{"compound": "C10H34N4Na2O22P4", "space_group": "P-1", "method": "HSE06+D3", "remark": "doubtful: the cell isn't fully relaxed", "electron effective mass m* [m_e]": 4.61}
{"compound": "orthorhombic Ga2BPAs2", "space_group": "Imm2", "system": "biaxial ε∥ = +3%, (001) plane", "method": "TASK", "electron effective mass m* [m_e]": 0.28}